{"formula": "orthorhombic Bi2SiO5", "sg": "Cmc21", "case": "silicon-site phosphorus (P_Si)", "xc": "DD-RSH-CAM", "(+/-) level relative to the valence band maximum [eV]": 4.75, "(+/-) level's depth below the conduction band minimum [eV]": 0.17}
{"formula": "zinc-blende SiGe", "sg": "F-43m", "case": "B on Si's site next to a vacancy of Si, an ordered alloy", "xc": "r2SCAN meta-GGA", "remark": "B_Si–v_Si(-3) can rearrange into a lower defect; B_Si–v_Si can rearrange into a lower defect", "(2-/3-) level relative to the valence band maximum [eV]": 0.82}
{"formula": "orthorhombic Cd2BeO3", "sg": "Cmc21", "case": "cadmium-site indium (In_Cd)", "xc": "DD-RSH-CAM", "remark": "further charges may be stable", "(+/0) level relative to the valence band maximum [eV]": 3.07, "(+/0) level's depth below the conduction band minimum [eV]": 0.03}
{"formula": "HfZrO4", "sg": "Pc", "case": "Sr on Hf's site next to W on Hf's site, an ordered alloy", "xc": "PBE0", "(0/-) level relative to the valence band maximum [eV]": 3.81, "(-/2-) level relative to the valence band maximum [eV]": 4.29, "(2-/3-) level relative to the valence band maximum [eV]": 5.33}
{"formula": "monoclinic OsSbSe", "sg": "P21/c", "case": "selenium-site bromine (Br_Se)", "xc": "r²SCAN with HSE06 band edges", "remark": "further charges may be stable", "(+/0) level relative to the valence band maximum [eV]": 1.11, "(+/0) level's depth below the conduction band minimum [eV]": 0.68, "(0/-) level relative to the valence band maximum [eV]": 1.26, "(0/-) level's depth below the conduction band minimum [eV]": 0.53}
{"formula": "triclinic ordered Hf0.875Zr0.125O2", "sg": "P-1", "case": "hafnium-site iron (Fe_Hf), site multiplicity 2, Wyckoff letter i, coordinates 0.33, 0.59, 0.47", "xc": "HSE06 hybrid DFT", "remark": "further charges may be stable", "(+/0) level relative to the valence band maximum [eV]": 0.38, "(+/0) level's depth below the conduction band minimum [eV]": 5.20, "(0/-) level relative to the valence band maximum [eV]": 0.49, "(0/-) level's depth below the conduction band minimum [eV]": 5.09, "(-/2-) level relative to the valence band maximum [eV]": 3.31, "(-/2-) level's depth below the conduction band minimum [eV]": 2.27}
{"formula": "monoclinic AgInSeS", "sg": "Cc", "case": "silver vacancy defect (Vac_Ag)", "xc": "DD-RSH-CAM", "(0/-) level relative to the valence band maximum [eV]": 0.05, "(0/-) level's depth below the conduction band minimum [eV]": 1.58}
{"formula": "ZrO2", "sg": "Pca21", "case": "Pt on Zr's site", "xc": "DD-RSH-CAM", "(-/2-) level relative to the valence band maximum [eV]": 3.47, "(-/2-) level's depth below the conduction band minimum [eV]": 2.97, "(2-/4-) level relative to the valence band maximum [eV]": 4.61, "(2-/4-) level's depth below the conduction band minimum [eV]": 1.83}
{"formula": "orthorhombic Cu2CdSnTe2S2", "sg": "Fmm2", "case": "copper-site magnesium (Mg_Cu)", "xc": "HSE06 hybrid DFT", "(+/0) level relative to the valence band maximum [eV]": 0.56, "(+/0) level's depth below the conduction band minimum [eV]": 0.00}
{"formula": "CaZrSi2O7", "sg": "C2", "case": "O vacancy, site 2b at 0 0.23 0.5", "xc": "DD-RSH-CAM", "remark": "further charges may be stable", "(2+/0) level relative to the valence band maximum [eV]": 5.65, "(2+/0) level's depth below the conduction band minimum [eV]": 3.03}
{"formula": "monoclinic RbLaW2O8", "sg": "C2/m", "case": "tungsten vacancy defect (Vac_W), site multiplicity 4, Wyckoff letter i, coordinates 0.3, 0, 0.07", "xc": "r²SCAN with HSE06 band edges", "(-/3-) level relative to the valence band maximum [eV]": 3.01, "(-/3-) level's depth below the conduction band minimum [eV]": 2.19, "(3-/6-) level relative to the valence band maximum [eV]": 4.06, "(3-/6-) level's depth below the conduction band minimum [eV]": 1.14}
{"formula": "monoclinic Hg2Ge2AsP3", "sg": "C2", "case": "arsenic-site oxygen (O_As)", "xc": "r²SCAN with HSE06 band edges", "(+/0) level relative to the valence band maximum [eV]": 0.49, "(+/0) level's depth below the conduction band minimum [eV]": 0.00}